First-principles data

tetragonal Fe9 La1 Si4 (I4/mcm, no. 140) was studied in r2SCAN, where its surface energy of the lowest termination of the easiest face equals 1.09 J/m² and its work function of the lowest termination of the easiest face equals 2.75 eV. Within r2SCAN+rVV10, TlSnNb2S4 (P-3m1) is found to have a surface energy of the lowest termination of the easiest face of 0.22 J/m² and a work function of the lowest termination of the easiest face of 6.12 eV. monoclinic As4 Ra1 Sc8 Se6 (P2/m, no. 10) was studied in r2SCAN, where its surface energy of the lowest termination of the easiest face equals 0.48 J/m² and its work function of the lowest termination of the easiest face equals 1.10 eV. monoclinic Ba1 C6 O6 Ti9 (C2/m, no. 12) was studied in r2SCAN, where its surface energy of the lowest termination of the easiest face equals 0.81 J/m² and its work function of the lowest termination of the easiest face equals 1.33 eV.